Simulation summary

Task: estimate the HSE06@PBE result for trigonal Zn₂SSe (space group P3m1, #156) ((0001) in-plane biaxial strain of -2.4%).
Answer: calculated smallest direct gap 2.604 eV

Q: What does LDA give for monoclinic In₂AlP₂As (space group Cm, #8) (+2% [010] uniaxial strain)?
A: The energy relative to the unstrained cell is 2.831 meV/atom and the uniaxial stress, positive in tension is 1.862 GPa.